Calculated properties

amorphous InGaZnO₄ bearing 6.9 OH groups per square nanometer, surface In atom (bonded to 4 O, and to Cl of the adsorbate; 1.3 Å below the adsorbate-free surface's top heavy atom) beside reacted SiMe3Cl (split into C3H9Si (on O) and Cl (on In)), at a coverage of 0.86/nm² / PBEsol ΔSCF on r2SCAN+rVV10 geometries (remark: its lab check passed, but had no case like this; one small patch, and a learned potential made the glass; the surface is metastable, as it has a lower form; other products may be lower) / In 3d5/2 BE shift from the substrate signal 0.72 eV
clean InP(110) slab, surface In atom (bonded to 3 P, and to Cl of the adsorbate; 0.3 Å below the adsorbate-free surface's top heavy atom) beside the adsorbed product of the step MoO2Cl2 → MoO2Cl* + Cl*, at a coverage of 0.68/nm² / HSE06 ΔSCF on r2SCAN+rVV10 geometries (remark: its lab check passed, but had no case like this; the product may have lower forms) / In 3d5/2 BE shift from the substrate signal 0.19 eV